Computed values

3R-CuInO2 by PBEsol => ΔH_f -1.15 eV atom⁻¹